Computed values

With DFT (PBEsol), we obtain for a Zn substitutional on Al (Zn_{Al}) (3-fold site) in Mg3FeAl9Si5 (P-62m) (1 in 18) (remark: doubtful) a substitution energy of 0.30 eV.